Calculated properties

| Formula | Space group | System | Functional | Result |
|---|---|---|---|---|
| diplatinum silicide | P31m | - | mBEEF | electronic density of states near the Fermi level (within about 0.4 eV) 0.185 states/eV per atom |
| Si2GeSn | Imm2 | Sb_Sn, 1/8 substitution | vdW-DF2 | electronic density of states near the Fermi level (within about 0.4 eV) 0.186 states/eV per atom |
| Nb-W-Pt compound Nb14WPt | Cmmm | C_i (q = 0), 32-atom supercell | r2SCAN+D3(BJ) | electronic density of states near the Fermi level (within about 0.4 eV) 0.853 states/eV per atom |
| Zr5P2S4 | R-3m | V_Zr (q = 0) (site 3 of 3), 33-atom supercell | LDA | electronic density of states near the Fermi level (within about 0.4 eV) 0.456 states/eV per atom |
| Ba2GaAl4Si3 (barium gallium aluminum silicide) | P-4m2 | V_Ba (q = 0), 30-atom supercell | GGA-PBEsol | electronic density of states near the Fermi level (within about 0.4 eV) 0.304 states/eV per atom |
| Nb-Mo-Cr compound Nb6MoCr | I4/mmm | Cu_Cr, 1/4 substitution | r²SCAN | electronic density of states near the Fermi level (within about 0.4 eV) 1.008 states/eV per atom |
| B2 PdCu | - | Si_Cu, 12.5% Si doping | r²SCAN | electronic density of states near the Fermi level (within about 0.4 eV) 0.275 states/eV per atom |
| MnCr2GeTe6 | R3 | Sn_Cr (site 1 of 2), 1/6 substitution | GGA-PBEsol | electronic density of states near the Fermi level (within about 0.4 eV) 0.487 states/eV per atom; spin polarisation of the electronic states near the Fermi level 20.43 %; total spin magnetic moment of the cell 23.46 μB; maximum spin magnetic moment on a single atom 3.343 μB |
| A15 V3Pt | Pm-3n | Cr substituting for Pt, 1 in 8 | vdW-DF2 | electronic density of states near the Fermi level (within about 0.4 eV) 1.252 states/eV per atom |
| NbWCN | Cm | O_i (q = 0), 24-atom supercell | HSE | electronic density of states near the Fermi level (within about 0.4 eV) 0.147 states/eV per atom |
| Pd2AuSe3 (palladium gold selenide) | P-3m1 | Pd_i (q = 0), 36-atom supercell | GGA-PBEsol | electronic density of states near the Fermi level (within about 0.4 eV) 0.363 states/eV per atom |
| NbSe2 | P-6m2 | La substituting for Nb (site 1 of 3), 1 in 12 | rVV10 | electronic density of states near the Fermi level (within about 0.4 eV) 0.744 states/eV per atom |
| Hf4Ni2AsP | P-1 | - | optB88-vdW | electronic density of states near the Fermi level (within about 0.4 eV) 0.667 states/eV per atom |
| Ru-Rh-Pt compound RuRh7Pt4 | P-3m1 | - | vdW-DF3-opt1 | electronic density of states near the Fermi level (within about 0.4 eV) 1.455 states/eV per atom |
| W3Se2 (tungsten selenide) | I4/mmm | - | rev-vdW-DF2 | electronic density of states near the Fermi level (within about 0.4 eV) 0.756 states/eV per atom |
| Sr2Pd3ZnSi4 (strontium palladium zinc silicide) | P-4m2 | As_Si (site 2 of 3), 25% As doping | LAK | electronic density of states near the Fermi level (within about 0.4 eV) 0.403 states/eV per atom |
| Hf3Zr3Co4Si6 | Amm2 | Ni substituting for Co (site 2 of 2), 1 in 12 | GGA-PBEsol | electronic density of states near the Fermi level (within about 0.4 eV) 0.740 states/eV per atom |
| Mg6La2Si3 (magnesium lanthanum silicide) | P31m | Hf_La, 1/12 substitution | GGA-PBEsol | electronic density of states near the Fermi level (within about 0.4 eV) 0.247 states/eV per atom |
| PtAgF4 (platinum silver fluoride) | Fmmm | - | r²SCAN | electronic density of states near the Fermi level (within about 0.4 eV) 1.025 states/eV per atom |
| Ti2Ag | I4/mmm | Bi substituting for Ag, 1 in 9 | optPBE-vdW | electronic density of states near the Fermi level (within about 0.4 eV) 0.930 states/eV per atom |
| L12 TiAl3 | Pm-3m | Li substituting for Al, 1 in 24 | HSE | electronic density of states near the Fermi level (within about 0.4 eV) 0.405 states/eV per atom |
| Sc5PAs4 | Immm | - | r²SCAN | electronic density of states near the Fermi level (within about 0.4 eV) 0.117 states/eV per atom |
| Sc4PSe2S | P2/m | Te_S, 1/4 substitution | TASK | electronic density of states near the Fermi level (within about 0.4 eV) 0.445 states/eV per atom |
| YAl6 | P4/nbm | Sr substituting for Y, 1 in 4 | r2SCAN+D3(BJ) | electronic density of states near the Fermi level (within about 0.4 eV) 0.275 states/eV per atom |
| MnCr2GeSe6 | R3 | neutral Cr vacancy (site 2 of 2), 30-atom cell | LDA | electronic density of states near the Fermi level (within about 0.4 eV) 0.429 states/eV per atom; spin polarisation of the electronic states near the Fermi level 41.93 %; total spin magnetic moment of the cell 23.43 μB; maximum spin magnetic moment on a single atom 3.885 μB |
| Ru-Ni-Al compound RuNi3Al4 | Cmmm | Co_Ru, 1/4 substitution | r2SCAN+SOC | electronic density of states near the Fermi level (within about 0.4 eV) 0.469 states/eV per atom |
| Ti-Rh-Pd compound TiRh2Pd | P4/mmm | - | r²SCAN | electronic density of states near the Fermi level (within about 0.4 eV) 0.791 states/eV per atom |
| Hf4Bi2AsP | P-3m1 | V_Hf (q = 0) (next to 3 P), 32-atom supercell | LDA | electronic density of states near the Fermi level (within about 0.4 eV) 0.467 states/eV per atom |
| Ni-Cu compound Ni2Cu5 | Immm | - | r²SCAN | electronic density of states near the Fermi level (within about 0.4 eV) 0.660 states/eV per atom |
| D019 MoIr3 | - | Ni_Ir, 1/18 substitution | HSE | electronic density of states near the Fermi level (within about 0.4 eV) 0.506 states/eV per atom |
| Ti2W5 | R-3m | Ta substituting for W (next to 6 Ti and 8 W), 5% Ta | r2SCAN+SOC | electronic density of states near the Fermi level (within about 0.4 eV) 0.832 states/eV per atom |
| Zr4Co7Ge3Si3 | R3m | - | LDA | electronic density of states near the Fermi level (within about 0.4 eV) 0.531 states/eV per atom |